SnPr2O2S3 in Pnma | HSE | volume 20.3 Å³ per atom
Be-doped GaSb (10^20.54 cm⁻³) grown at 700 °C with an anion share of 0.92 | VASP (PBEsol) | log10 of the holes per cm³ 20.54
SrY4In5 in P4/mmm | GGA-PBE | density 6.02 g/cm³ | energy above competing phases 8 meV/atom | cohesive energy 3.48 eV/atom | states at Fermi level 0.65 per eV per atom
PbPtHf in Cmcm | r²SCAN+rVV10 | energy of formation -0.54 eV per atom
CsPt2Ge2 in I4/mmm | GGA-PBE | density 7.86 g/cm³ | energy above competing phases 140 meV/atom | cohesive energy 4.16 eV/atom | states at Fermi level 0.47 per eV per atom
1.7-µm-thick Ga2AsP layer doped at 1 × 10¹⁵ cm⁻³ | band-to-band tunnelling in the simulated diode, from HSE06-matched PBE bands (remark: an upper limit) | log10 of the tunnelling current at breakdown -20 A/cm²
Li3Zn2SbO6 in C2/m | HSE | calculated least direct gap 4.71 eV
ThS (thorium monosulfide) in Fm-3m | r²SCAN | net moment 0.00 μB per atom
GaScS2 in R-3m | HSE06+D3 | net moment 0.00 μB per atom
Al3Sc with 3.6% Hf for Sc | GGA-PBE | antiphase boundary energy on the glide plane 511 mJ/m² | antiphase boundary energy on the cross-slip plane 311 mJ/m² | change of the lattice constant by the solute -0.111 % | site-exchange energy 3.28 eV
ThCs2I6 in Fm-3m | r²SCAN+rVV10 | energy of formation -1.64 eV per atom
Y3Ni2In in Amm2 | r²SCAN | density 6.12 g/cm³ | energy above competing phases 34 meV/atom | cohesive energy 4.46 eV/atom | states at Fermi level 0.55 per eV per atom